{"compound": "CuAuGa2Te4", "space_group": "Pc", "system": "temperature: 900, bands: hse06, carriers: holes, doping: 19", "method": "strained cells' stresses (r2SCAN)", "P-wave modulus (AMSET input) [GPa]": 87}
{"compound": "K2NbO6Ta", "space_group": "No. 160", "method": "DFT (r2SCAN)", "compression modulus [GPa]": 146}
{"compound": "Ge2O16ThZr5(1 1 0)", "space_group": "No. 111", "method": "DFT (r2SCAN)", "surface formation energy [J/m²]": 1.65}
{"compound": "InGa2N3", "space_group": "Cmc21", "method": "DFT (r2SCAN)", "calculated density [g/cm^3]": 6.48, "decomposition energy (negative if stable) [meV per atom]": 12, "cohesive energy (E_coh) [eV per atom]": 4.18}
{"compound": "CrLiMgO8P2", "space_group": "No. 8", "system": "temperature: 300", "method": "hybrid DFT (HSE06)", "τ_4ph⁻¹/τ_tot⁻¹ for heat-carrying phonons at room temperature (HSE06, Boltzmann equation) [%]": 7.1, "phonon mean free path at which the normalized cumulative κ_L reaches 0.5 (BTE with HSE06, T = 300 K) [nm]": 32.1}
{"compound": "CaSc2O4", "space_group": "Pnma", "method": "DFT (r2SCAN)", "magnetic moment [μB/atom]": 0.00}
{"compound": "Bi4O12Ra3", "space_group": "No. 229", "system": "spin-orbit: if heavy", "method": "Eliashberg theory (on r2SCAN's linear response, with PBEsol's spin-orbit correction)", "clean-limit coherence length (r2SCAN, with any SOC correction) [nm]": 215, "r2SCAN λ⟨ω²⟩ with spin-orbit correction where applied [meV²]": 1098}
{"compound": "B2Cu2KLaS6", "space_group": "No. 1", "method": "hybrid DFT (HSE06)", "calculated energy band gap [eV]": 2.98}